First-principles data

Within DFT-PBE, hexagonal MoP (ε_[11-20] = +1.2%, uniaxial) is found to have a D(E) averaged from about 0.2 eV below to about 0.2 eV above EF of 0.418 states/eV per atom, a mean Fermi velocity ⟨vF⟩ of 5.864 10⁵ m/s, an energy relative to the unstrained structure of 1.695 meV/atom and a longitudinal stress in uniaxial tension (+) or compression (−) of 3.191 GPa.
TiTaCSi (R3m) (at 4.5 GPa) was studied in DFT-PBE, where its D(E) averaged from about 0.2 eV below to about 0.2 eV above EF equals 0.569 states/eV per atom and its mean Fermi velocity ⟨vF⟩ equals 4.470 10⁵ m/s.
1T-TiSe2 (P-3m1) (+3% biaxial strain in the (0001) plane) was studied in PBE+D3(BJ), where its D(E) averaged from about 0.2 eV below to about 0.2 eV above EF equals 0.298 states/eV per atom, its mean Fermi velocity ⟨vF⟩ equals 3.477 10⁵ m/s, its energy relative to the unstrained structure equals 14.46 meV/atom and its average in-plane stress (tensile positive) equals 3.799 GPa.
WHfC2 (R-3m) was studied in DFT (LDA), where its D(E) averaged from about 0.2 eV below to about 0.2 eV above EF equals 0.273 states/eV per atom and its mean Fermi velocity ⟨vF⟩ equals 6.308 10⁵ m/s.